DFT results

formula	space group	system	theory	remark	result
PbCdS₂	P3m1	-	DFT-PBEsol	-	enthalpy of formation -0.54 eV/atom
Pt₃NiSi₄	Pm	-	PET-OMat-S (machine-learned potential)	-	enthalpy of formation -0.61 eV/atom
MgGeSSe	R3m	-	revPBE	doubtful	average electron effective mass 0.29 m0
ScHf₂Nb	Pmm2	under biaxial strain of -3% in the (001) plane	MS2	-	electronic DOS in a window of about ±0.2 eV centered on the Fermi energy 0.972 states/eV per atom; avg. Fermi velocity vF 2.809 10⁵ m/s; strain energy per atom 23.60 meV/atom; average in-plane stress (tensile positive) -6.095 GPa
PbSrTi2O6	P4/mmm	-	DFT-PBEsol	-	calculated density 6.763 g/cm³; average nearest-neighbor distance 2.115 Å; cell parameter a 5.527 Å; lattice constant c 3.911 Å; average distance from the Pb site to its 12 nearest neighbors 2.775 Å
PbHgSeTe	R3m	-	DFT (LDA)	-	frequency of the lowest Γ-point optical mode (negative values denote imaginary frequencies) 65.75 cm^-1
ScGaN2	P3m1	-	DFT-PBEsol	-	frequency of the lowest Γ-point optical mode (negative values denote imaginary frequencies) 146.0 cm^-1; ε∞ (isotropic average) 6.609; zero-frequency electronic refractive index (directional average) 2.571; birefringence (ne − no) -0.041
Co₂FeGa	Fm3̄m	-	MACE-MPA-0 (machine-learned potential)	-	bulk modulus B0 210 GPa